Simulation summary

r2SCAN with HSE06 band edges gives interstitial Sc in Sc2S3 (Fddd) (in the growth that favours it most) (remark: further charges may be stable) a formation energy ΔEf with the Fermi level at the center of the bandgap of -2.00 eV.
r2SCAN meta-GGA gives P migration by the vacancy mechanism in CdTe (F-43m) (zinc-blende, on Te's site, paired with a vacancy of Te, charge +1) a 3D migration barrier of 1.83 eV and a highest transition state energy for dopant hopping of 1.83 eV.
r2SCAN meta-GGA gives a substitutionally disordered alloy of Nb0.233Ni0.767B (Cmcm, No. 63) (remark: The cell didn't keep the structure that is given, since its atoms moved up to 1.1 Å from their sites, so its values are those of a distorted form) a mean Nb–B bond distance in the given structure of 2.34 Å and a mean Ni–B bond distance in the given structure of 2.23 Å.
r2SCAN with HSE06 band edges predicts that the point defect Vac_As in tetragonal CuGa3As2Se2 (P-4m2, No. 115) (defect formation energy minimized over growth conditions) (remark: further charges may be stable) has a formation energy in the +1 charge state with the Fermi level at the valence band maximum of 2.47 eV, a formation energy in the -1 charge state with the Fermi level at the valence band maximum of 3.28 eV, a formation energy in the -2 charge state with the Fermi level at the valence band maximum of 4.50 eV and a formation energy in the -3 charge state with the Fermi level at the valence band maximum of 5.70 eV.
HSE06 hybrid DFT predicts that the Li_Ga–Li_i pair in β-gallium oxide (C2/m, No. 12) has a (+1/0) donor level above the valence band of 0.99 eV, a (+1/0) donor level below the conduction band of 3.20 eV, a (0/-1) acceptor level above the valence band of 1.01 eV and a (0/-1) acceptor level below the conduction band of 3.17 eV.
r2SCAN with HSE06 band edges gives the point defect Ge_Si in tetragonal Be2GeSiAs4 (I-4, No. 82) (defect formation energy minimized over growth conditions) a formation energy ΔEf with the Fermi level at the center of the bandgap of 0.01 eV.
r2SCAN meta-GGA gives a (103)-oriented tetragonal DyNi2P2 surface (I4/mmm, No. 139) (Ni-terminated, with P beneath) an isotropic part of the surface stress tensor (positive for tension) of 1.8 N/m.
r2SCAN+rVV10 predicts that a (110)-oriented cubic ordered Cd0.25Zn0.75Te surface (P-43m, No. 215) (CdZnTe2-terminated, with Te beneath, from the bulk band edges) has an electron affinity of 3.81 eV.
r2SCAN with HSE06 band edges gives the point defect Vac_Sn in orthorhombic Mg2SnGeN4 (Pmn2_1, No. 31) (remark: further charges may be stable) a (+4/+3) transition level above the valence band of 0.22 eV, a (+4/+3) transition level below the conduction band of 2.51 eV, a (+3/+2) triple donor level above the valence band of 0.66 eV, a (+3/+2) triple donor level below the conduction band of 2.07 eV, a (+2/+1) double donor level above the valence band of 1.51 eV and a (+2/+1) double donor level below the conduction band of 1.22 eV.
r2SCAN+rVV10 predicts that the (100) surface of GdTe2 (P4/nmm) (ending in half a plane of GdTe2 over GdTe2) has a γ_surf of 0.70 J/m².
r2SCAN meta-GGA gives the Ir–Mn antisite pair in tetragonal Ca2MnIr3Ge4 (P-4m2, No. 115) (charge: 0) a close anti-site pair energy of -0.10 eV.
r2SCAN meta-GGA gives a (40-1)-oriented surface of monoclinic FeCr2S4 (iron chromium sulfide) (C2/m, No. 12) (terminated by half a layer of Fe, with S beneath) an outward relaxation of surface Fe atoms relative to the slab center of -0.44 Å.